DFT results

OsAl (Pm-3m, no. 221), free-standing 1.12 nm thick (111) film, 13 atomic layers thick, Al-terminated top and bottom, current in the [10-1] direction at 300 K by r2SCAN meta-GGA (remark: not checked against measurements) → conductance per unit width in the ballistic limit (Fermi energy shifted by -0.2 eV) 11.8 G₀/nm, conductance per unit width in the ballistic limit (Fermi energy shifted by -0.1 eV) 12.2 G₀/nm, conductance per unit width in the ballistic limit (Fermi energy shifted by +0.1 eV) 10.3 G₀/nm, conductance per unit width in the ballistic limit (Fermi energy shifted by +0.2 eV) 10.1 G₀/nm
CuAl2 (I4/mcm, no. 140), free-standing 0.8 nm thick (100) film, 8-layer slab, Al-terminated on both sides, outermost Al–Al interlayer spacing 1.09 Å before relaxation, ordered H adlayer on the top surface at 3.5 atoms/nm², transport along [010] at 300 K by PBEsol on rescaled r2SCAN geometries (remark: not checked against measurements) → conductance per unit width in the ballistic limit (Fermi energy shifted by -0.2 eV) 7.19 G₀/nm, conductance per unit width in the ballistic limit (Fermi energy shifted by -0.1 eV) 7.38 G₀/nm, conductance per unit width in the ballistic limit (Fermi energy shifted by +0.1 eV) 7.29 G₀/nm, conductance per unit width in the ballistic limit (Fermi energy shifted by +0.2 eV) 7.45 G₀/nm
Pt (Fm-3m), free-standing 0.68 nm thick (111) film, 3 atomic layers, with 7.5 H atoms/nm² adsorbed in an ordered layer on the top face, 300 K, current along [1-21] by RPBE on rescaled PBEsol geometries (remark: not checked against measurements) → ballistic electrical conductance per unit transverse length 13.3 G₀/nm, area-specific ballistic conductance G_bal/A 1.49 ×10¹⁵ S/m², ballistic conductance per area normalized to the bulk value 0.728, σ/σ_bulk (same constant τ) 0.624, ballistic conductance ratio G/G_clean (same crystallographic direction) 0.866
AuAl2 (Fm-3m, no. 225), free-standing 1.06 nm thick (110) film, number of atomic layers: 5, T: 300 K, transport axis: [001] by r2SCAN meta-GGA (remark: not checked against measurements) → ballistic electrical conductance per unit transverse length 8.79 G₀/nm, area-specific ballistic conductance G_bal/A 0.642 ×10¹⁵ S/m², ballistic conductance per area normalized to the bulk value 0.875, σ/σ_bulk (same constant τ) 0.614
Ru2Al3 (I4/mmm, no. 139), free-standing 2.14 nm thick (001) film, 15-atomic-layer slab, both surfaces Al-terminated, unrelaxed spacing of 1.26 Å to the subsurface Ru layer, T = 300 K, transport along [110] by RPBE on rescaled r2SCAN geometries (remark: not checked against measurements) → ballistic electrical conductance per unit transverse length 13.4 G₀/nm, area-specific ballistic conductance G_bal/A 0.480 ×10¹⁵ S/m², ballistic conductance per area normalized to the bulk value 0.958, σ/σ_bulk (same constant τ) 1.04
NiSi (Pnma, no. 62), free-standing 1.11 nm thick (001) film, 16-atomic-layer slab, both surfaces Si-terminated, unrelaxed spacing of 0.59 Å to the subsurface Ni layer, ordered N adlayer (5.9 atoms/nm²) on the top surface, T = 300 K, transport along [010] by PBEsol on rescaled r2SCAN geometries (remark: not checked against measurements) → ballistic electrical conductance per unit transverse length 8.75 G₀/nm, area-specific ballistic conductance G_bal/A 0.610 ×10¹⁵ S/m², ballistic conductance per area normalized to the bulk value 1.06, σ/σ_bulk (same constant τ) 0.750, ballistic conductance ratio G/G_clean (same crystallographic direction) 1.15
TaN (Fm-3m, no. 225), free-standing 1.32 nm thick (100) film, number of atomic layers: 6, T: 300 K, transport axis: [001] by PBEsol on rescaled r2SCAN geometries (remark: not checked against measurements) → ballistic electrical conductance per unit transverse length 17.0 G₀/nm, area-specific ballistic conductance G_bal/A 1.00 ×10¹⁵ S/m², ballistic conductance per area normalized to the bulk value 0.668, σ/σ_bulk (same constant τ) 0.520
Co (P63/mmc, no. 194), free-standing 1.19 nm thick (0001) film, 6 layers of atoms, upper face decorated with ordered hydrogen adatoms (9.6 nm⁻²), J ∥ [11-20], T = 300 K by GGA-PBEsol (remark: not checked against measurements) → conductance per unit width in the ballistic limit (Fermi energy shifted by -0.2 eV) 14.1 G₀/nm, conductance per unit width in the ballistic limit (Fermi energy shifted by -0.1 eV) 14.7 G₀/nm, conductance per unit width in the ballistic limit (Fermi energy shifted by +0.1 eV) 15.8 G₀/nm, conductance per unit width in the ballistic limit (Fermi energy shifted by +0.2 eV) 16.8 G₀/nm
CoSi (P213, no. 198), free-standing 0.76 nm thick (111) film, asymmetric 12-layer slab, Co-terminated top cut 0.71 Å above the underlying Si layer, ordered F adlayer of 3 atoms nm⁻² on top, 300 K, transport direction [1-21] by RPBE on rescaled r2SCAN geometries (remark: not checked against measurements; functionals differ widely on its moments) → conductance per unit width in the ballistic limit (Fermi energy shifted by -0.2 eV) 1.56 G₀/nm, conductance per unit width in the ballistic limit (Fermi energy shifted by -0.1 eV) 1.66 G₀/nm, conductance per unit width in the ballistic limit (Fermi energy shifted by +0.1 eV) 3.56 G₀/nm, conductance per unit width in the ballistic limit (Fermi energy shifted by +0.2 eV) 2.61 G₀/nm
NbSi2 (P6222, no. 180), free-standing 1.62 nm thick (10-10) film, atomic layers: 23, termination: Si on both faces, as-cut spacing to next Si layer: 0.66 Å, temperature: 300 K, transport direction: [0001] by PBEsol on rescaled r2SCAN geometries (remark: not checked against measurements) → ballistic electrical conductance per unit transverse length 6.06 G₀/nm, area-specific ballistic conductance G_bal/A 0.291 ×10¹⁵ S/m², ballistic conductance per area normalized to the bulk value 0.829, σ/σ_bulk (same constant τ) 0.323
TiSi2 (Cmcm, no. 63), free-standing 2.93 nm thick (010) film, 21-atomic-layer slab, both surfaces Si-terminated, unrelaxed spacing of 1.99 Å to the subsurface Ti layer, T = 300 K, transport along [001] by RPBE on rescaled r2SCAN geometries (remark: not checked against measurements) → ballistic electrical conductance per unit transverse length 16.4 G₀/nm, area-specific ballistic conductance G_bal/A 0.428 ×10¹⁵ S/m², ballistic conductance per area normalized to the bulk value 1.17, σ/σ_bulk (same constant τ) 1.06
Al3Ir (P63/mmc, no. 194), free-standing 0.85 nm thick (11-20) film, number of atomic layers: 4, T: 300 K, transport axis: [1-100] by RPBE on rescaled r2SCAN geometries (remark: not checked against measurements) → ballistic electrical conductance per unit transverse length 4.42 G₀/nm, area-specific ballistic conductance G_bal/A 0.397 ×10¹⁵ S/m², ballistic conductance per area normalized to the bulk value 1.56, σ/σ_bulk (same constant τ) 1.44
MoSi2 (I4/mmm, no. 139), free-standing 2.94 nm thick (110) film, 13 layers of atoms, upper face decorated with ordered hydrogen adatoms (5.6 nm⁻²), J ∥ [1-10], T = 300 K by RPBE on rescaled r2SCAN geometries (remark: not checked against measurements) → conductance per unit width in the ballistic limit (Fermi energy shifted by -0.2 eV) 8.69 G₀/nm, conductance per unit width in the ballistic limit (Fermi energy shifted by -0.1 eV) 7.86 G₀/nm, conductance per unit width in the ballistic limit (Fermi energy shifted by +0.1 eV) 8.98 G₀/nm, conductance per unit width in the ballistic limit (Fermi energy shifted by +0.2 eV) 8.55 G₀/nm
Pt2Al3 (P-3m1, no. 164), free-standing 1.06 nm thick (01-12) film, number of atomic layers: 15, T: 300 K, transport axis: [2-1-10] by PBEsol + non-self-consistent spin-orbit coupling on rescaled r2SCAN geometries (remark: not checked against measurements) → conductance per unit width in the ballistic limit (Fermi energy shifted by -0.2 eV) 7.41 G₀/nm, conductance per unit width in the ballistic limit (Fermi energy shifted by -0.1 eV) 7.15 G₀/nm, conductance per unit width in the ballistic limit (Fermi energy shifted by +0.1 eV) 5.95 G₀/nm, conductance per unit width in the ballistic limit (Fermi energy shifted by +0.2 eV) 5.39 G₀/nm
WSi2 (I4/mmm, no. 139), free-standing 4.09 nm thick (110) film, number of atomic layers: 18, T: 300 K, transport axis: [1-1-1] by PBEsol on rescaled r2SCAN geometries (remark: not checked against measurements) → conductance per unit width in the ballistic limit (Fermi energy shifted by -0.2 eV) 13.8 G₀/nm, conductance per unit width in the ballistic limit (Fermi energy shifted by -0.1 eV) 12.3 G₀/nm, conductance per unit width in the ballistic limit (Fermi energy shifted by +0.1 eV) 13.0 G₀/nm, conductance per unit width in the ballistic limit (Fermi energy shifted by +0.2 eV) 12.2 G₀/nm
Ni2Al3 (P-3m1, no. 164), free-standing 1.4 nm thick (11-20) film, number of atomic layers: 7, T: 300 K, transport axis: [0001] by PBEsol on rescaled r2SCAN geometries (remark: not checked against measurements) → conductance per unit width in the ballistic limit (Fermi energy shifted by -0.2 eV) 10.7 G₀/nm, conductance per unit width in the ballistic limit (Fermi energy shifted by -0.1 eV) 10.3 G₀/nm, conductance per unit width in the ballistic limit (Fermi energy shifted by +0.1 eV) 9.76 G₀/nm, conductance per unit width in the ballistic limit (Fermi energy shifted by +0.2 eV) 9.76 G₀/nm